DFT (PBEsol) predicts that Ga2Y6SeS11 (space group Cm, no. 8) has an enthalpy of mixing ΔH_mix from the Cmc21 end members Y3GaS6 and Y3GaSe6 of -1.006 meV/atom.